We ran DFT (PBEsol) on RuIrSi2 (space group P4/mmm) and found that its density of states within about 0.4 eV of the Fermi level is 0.648 states/eV per atom.

When AgZr2 (space group I4/mmm) is calculated with PBE+D2, the density of states within about 0.4 eV of the Fermi level is 0.708 states/eV per atom.

When orthorhombic intermetallic Hf2ZrGa (space group Pmm2) is calculated with r2SCAN meta-GGA, the density of states within about 0.4 eV of the Fermi level is 0.872 states/eV per atom.

We ran r2SCAN meta-GGA on neutral antisite Ta on the Mo sublattice (TaMo) in hexagonal tantalum molybdenum nitride TaMoN2 (space group P63/mmc) (32-atom cell) and found that its density of states within about 0.4 eV of the Fermi level is 0.264 states/eV per atom.

We ran DFT-LDA on Pt and found that its density of states within about 0.4 eV of the Fermi level is 1.500 states/eV per atom, its Drude plasma energy (mean over directions) is 8.862 eV and its resistivity times mean free path, ρλ (mean over directions) is 3.433 10⁻¹⁶ Ω m². Experimentally, it has a plasma energy of 6.6 eV (300 K, infrared Drude fit).

When a neutral H interstitial (H_i) in cubic lead germanide PbGe (space group F-43m) (32-atom cell) is calculated with r2SCAN meta-GGA (remark: doubtful: the k-mesh, or the interpolation on it, may be too coarse), the density of states within about 0.4 eV of the Fermi level is 0.149 states/eV per atom.

We ran DFT (PBE) on a Ga-on-Li substitution (GaLi) in trigonal intermetallic LiAg2 (space group P-3m1) (1 in 9) and found that its density of states within about 0.4 eV of the Fermi level is 0.274 states/eV per atom.

When a Fe-on-Cr substitution (FeCr) in full-Heusler CrCo2Al (1 in 8) is calculated with DFT (PBEsol), the density of states within about 0.4 eV of the Fermi level is 0.841 states/eV per atom, the spin polarisation near the Fermi level is 79.73 %, the net spin moment of the cell is 26 μB and the largest spin moment on one atom is 2.729 μB.

When a Hf-on-K substitution (HfK) in tetragonal intermetallic KIn4 (space group I4/mmm) (1 in 5) is calculated with r2SCAN meta-GGA, the density of states within about 0.4 eV of the Fermi level is 0.408 states/eV per atom.

When TiSi (space group Cmmm) is calculated with DFT (PBE), the density of states within about 0.4 eV of the Fermi level is 0.624 states/eV per atom.

When a neutral Pd-site vacancy (VPd) in pyrite-type PdSe2 (24-atom cell) is calculated with DFT (PBEsol), the density of states within about 0.4 eV of the Fermi level is 0.574 states/eV per atom.

When tetragonal ordered Sn0.875Si0.125 (space group I-42m) is calculated with r2SCAN meta-GGA, the density of states within about 0.4 eV of the Fermi level is 0.419 states/eV per atom.

We ran rSCAN on a neutral Si-site vacancy (VSi) (next to 2 Ge, 3 Si and 5 W) in orthorhombic W3Ge2Si4 (space group Fmm2) (27-atom cell) and found that its density of states within about 0.4 eV of the Fermi level is 0.327 states/eV per atom.

We ran DFT (PBEsol) on an In-on-Si substitution (InSi) (site 4 of 4) in trigonal MoSi2C3 (space group P3m1) (25% In) and found that its density of states within about 0.4 eV of the Fermi level is 0.352 states/eV per atom.

We ran DFT (PBE) on an Al-on-Si substitution (AlSi) in hexagonal WSiC2 (space group P63mc) (1 in 8) and found that its density of states within about 0.4 eV of the Fermi level is 0.392 states/eV per atom.

When a P-on-S substitution (P_S) (site 3 of 4) in trigonal molybdenum vanadium sulfide MoVS4 (space group P-3m1) (4.17% P) is calculated with PBE+D3(BJ), the density of states within about 0.4 eV of the Fermi level is 0.312 states/eV per atom, the spin polarisation near the Fermi level is -8.26 %, the net spin moment of the cell is 4.453 μB and the largest spin moment on one atom is 0.681 μB.

We ran DFT (PBEsol) on a Bi-on-Ge substitution (BiGe) (6-fold site) in C49 HfGe2 (12.5% Bi) and found that its density of states within about 0.4 eV of the Fermi level is 0.377 states/eV per atom.

We ran r2SCAN meta-GGA on a B-on-C substitution (BC) (next to 2 Hf and 4 Zr) in tetragonal ordered Hf0.5Zr0.5C (space group P4/mmm) (1 in 16) and found that its density of states within about 0.4 eV of the Fermi level is 0.152 states/eV per atom.

When a neutral Ge-site vacancy (VGe) in rhombohedral ordered Si0.5Ge0.25Sn0.25 (space group R3m) (28-atom cell) is calculated with DFT (PBE), the density of states within about 0.4 eV of the Fermi level is 0.218 states/eV per atom.

We ran DFT (PBEsol) on a Pd-on-Ni substitution (PdNi) (site 4 of 4) in trigonal intermetallic Co3Ni4Cu (space group P3m1) (6.25% Pd) and found that its density of states within about 0.4 eV of the Fermi level is 1.128 states/eV per atom, its spin polarisation near the Fermi level is -67.04 %, its net spin moment of the cell is 30.29 μB and its largest spin moment on one atom is 1.710 μB.

We ran PBE+D3(BJ) on a Sb-on-Sn substitution (SbSn) in trigonal TiSnS2Te2 (space group P3m1) (1 in 4) and found that its density of states within about 0.4 eV of the Fermi level is 0.515 states/eV per atom.

When tetragonal Hf2CN (space group P4/mmm) is calculated with WC, the density of states within about 0.4 eV of the Fermi level is 0.218 states/eV per atom.

We ran DFT (PBEsol) on WMoCuAl5 (space group P4/mmm) and found that its density of states within about 0.4 eV of the Fermi level is 0.163 states/eV per atom.

When a neutral Fe-site vacancy (VFe) (next to 8 Fe) in D03 Fe3Si (32-atom cell) is calculated with AM05, the density of states within about 0.4 eV of the Fermi level is 1.004 states/eV per atom, the spin polarisation near the Fermi level is 14.43 %, the net spin moment of the cell is 29.95 μB and the largest spin moment on one atom is 2.456 μB.